Computed values

Q: What does r²SCAN give for Sc<sub>3</sub>C<sub>2</sub> [P-3m1] (pressure: 5 GPa) (remark: without LO-TO splitting)?
A: The highest zone-center phonon is 626 cm⁻¹.

Q: What does r²SCAN give for La3Zn2Ga [P4/mmm] (-1.5% biaxial strain in the (100) plane)?
A: The volume is 26 Å³ per atom.

Q: What does GGA-PBEsol give for GaInCdTe<sub>2</sub>S<sub>2</sub> [P1]?
A: The hole mass (harmonic mean over directions) is 0.228 m_e, the shear modulus (Hill average) is 17.34 GPa, the Young's modulus (Hill average) is 44.09 GPa, the Poisson's ratio (Hill average) is 0.271 and the longitudinal speed of sound in a polycrystal is 3.256 km/s.

Task: estimate the r²SCAN result for TaWMo$_2$P$_4$ [Pmm2].
Answer: phonon-limited resistivity at 300 K 22 μΩ cm

Task: estimate the r²SCAN result for B<sub>5</sub>N<sub>2</sub>As<sub>3</sub> [R3m].
Answer: lowest optical phonon at the zone centre (negative if imaginary) 94.53 cm⁻¹

Task: estimate the HSE result for InGaB2As4 [Amm2].
Answer: calculated smallest direct gap 0.748 eV

Task: estimate the r²SCAN result for Ni<sub>5</sub>Ta [F-43m] (+2.4% uniaxial deformation along [111]).
Answer: lowest optical phonon at the zone centre (negative if imaginary) 98.39 cm⁻¹

Q: What does rev-vdW-DF2 give for Zr<sub>3</sub>Se<sub>3</sub>S<sub>2</sub>Te [P1] (remark: doubtful: it includes the strain energy of another functional's geometry)?
A: The formation energy is -1.4 eV per atom.

Q: What does AM05 give for ZrSc<sub>2</sub>N<sub>3</sub> [Immm] (-1.5% uniaxial deformation along [010])?
A: The density of states within about 0.2 eV of the Fermi level is 0.187 states/eV per atom.

Task: estimate the GGA-PBEsol result for CuMoF6 [R-3].
Answer: magnetic moment 0.1 μB per atom

Q: What does HSE give for InAgSiSe<sub>4</sub> [I-4]?
A: The calculated band gap is 2.3 eV.

Task: estimate the PBEsol+DMFT result for PbFeF<sub>6</sub> [Fm-3m].
Answer: largest lasting moment of a d shell in the paramagnet 4.651 μB and largest instantaneous moment of a d shell 4.691 μB